Simulation summary

PBEsol predicts that LaAuSb$_2$ (space group P4/nmm, tetragonal) has a longitudinal sound velocity of 3.52 km/s, a shear wave velocity of 1.85 km/s and a Debye temperature θ$_D$ of 208 K.